DFT results

| Compound | Symmetry | System | Theory | Remark | Substitutional energy [eV] |
|---|---|---|---|---|---|
| Sr2IrAuC | P4/mmm | Si substituting for C, 1 in 6 | r2SCAN | - | 1.23 |
| PoSbI | C2/m | Se substituting for I, 1 in 12 | r²SCAN+D3(BJ) | - | 1.23 |
| NiPdGe | P4/nmm | Mn-on-Ni substitution, 1 in 8 | PBEsol | - | 1.10 |
| AlGa2In4P7 | R3m | Hg-on-In substitution (site 3 of 4), 1 in 12 | PET-OMAD-S (machine-learned potential) | - | 1.13 |
| C40 CrSi2 | P6222 | Y substituting for Cr, 1 in 9 | AM05 | doubtful: it includes the strain energy of another functional's geometry | 3.49 |
| Al2Ga3InN6 | Pmm2 | O-on-N substitution (site 2 of 4), 1 in 12 | HSE06 | doubtful: it includes the strain energy of another functional's geometry | -1.04 |
| Ti3WZn2 | P4/mmm | Hg substituting for Zn, 1 in 8 | r2SCAN | - | 0.32 |
| eta2-AlCu | C2/m | Cd substituting for Al (next to 5 Al and 6 Cu), 1 in 15 | HSE06 | - | 0.51 |